We ran r2SCAN+U on FeAl8Mo7O24 (Pm) and found that its formation energy per atom is -2.56 eV atom⁻¹.
We ran HSE06 on MgNiO2 (I41/amd) and found that its formation energy per atom is -2.16 eV atom⁻¹.
When Pb6Zr5Se16 (C2/m) is calculated with rev-vdW-DF2, the formation energy per atom is -0.98 eV atom⁻¹.
When CsRb2CaH5 (Immm) is calculated with r2SCAN+rVV10, the formation energy per atom is -0.41 eV atom⁻¹.
We ran r2SCAN+rVV10 on Sc3HfC3 (I4132) and found that its formation energy per atom is -0.75 eV atom⁻¹.
When ZnScAlO4 (R3m) is calculated with r²SCAN, the formation energy per atom is -3.01 eV atom⁻¹.
We ran r2SCAN+rVV10 on Cs2InAsTe (Pmna) and found that its formation energy per atom is -0.81 eV atom⁻¹.
We ran r²SCAN on Mg7Be16N15 (C2/m) and found that its formation energy per atom is -1.14 eV atom⁻¹.
When Mg9W12(OH)2S24Cl16 (P3) is calculated with r²SCAN, the formation energy per atom is -1.44 eV atom⁻¹.
When PbHo2Te4 (Pnma) is calculated with r²SCAN, the formation energy per atom is -1.30 eV atom⁻¹.
We ran r2SCAN+rVV10 on HfTe (P-3m1) (no spin) and found that its formation energy per atom is -0.33 eV atom⁻¹.
When Zr4Ge3 (I-43d) is calculated with r²SCAN, the formation energy per atom is -0.85 eV atom⁻¹.